Calculated properties

We ran PET-MAD-S 1.6 (machine-learned potential) on hexagonal Mn₅Si₃ (space group P6₃/mcm) (biaxially strained by -1% in the (0001) plane) and found that its energy relative to the unstrained structure is 3.693 meV/atom and its half-trace of the in-plane stress tensor (compression negative) is -5.503 GPa. We ran PBEsol+SOC on tetragonal Mn₂RuGa (space group P4/mmm) and found that its N(E) within ~0.4 eV of EF is 0.726 states/eV per atom, its maximum atom-resolved spin moment is 3.077 μ_B and its largest single-atom μ_orb (magnitude) is 0.021 μ_B. We ran HSE06@PBE on tetragonal ordered K₃Zn₀.₅Cd₀.₅H₅ (space group I4̄2m) (+2% (001) biaxial strain, out-of-plane dimension fixed) and found that its theoretical smallest direct gap is 4.698 eV. When hexagonal HfTe₂ (space group P6₃mc) (biaxially strained by +1.6% in the (0001) plane) is calculated with WC, the N(E) within ~0.2 eV of EF is 0.255 states/eV per atom. We ran r²SCAN on MgPb4SSe4 (space group I4/m) (-1% biaxial strain in the (001) plane) and found that its reciprocal of the direction-averaged inverse hole effective mass is 0.220 mₑ. When CaGeSeO6 (space group P312) is calculated with HSE, the theoretical VBM–CBM gap is 5.03 eV. When monoclinic PtTaNbTe₆ (space group Cm) (+3% (001) biaxial strain, out-of-plane dimension fixed) is calculated with HSE, the theoretical VBM–CBM gap is 0.00 eV. When orthorhombic Sr₂Ag₂SeTeF₂ (space group Cmm2) is calculated with rev-vdW-DF2 (remark: doubtful: it includes the strain energy of another functional's geometry), the formation energy is -2.04 eV/atom. When orthorhombic Li₂Si₃O₇ (space group Pbcm) is calculated with r²SCAN, the electron effective mass is 0.55 mₑ. We ran EV93 on monoclinic Zn₂CdMg₄STe₆ (space group Cm) and found that its theoretical smallest direct gap is 1.881 eV. When Na2MgZrSeS3 (space group C2/m) (C2/m order with 44% unlike pairs) is calculated with HSE12s, the theoretical VBM–CBM gap is 1.74 eV. When BiMn2F9 (space group P-3m1) is calculated with r²SCAN, the magnetic moment is 0.67 μB/atom.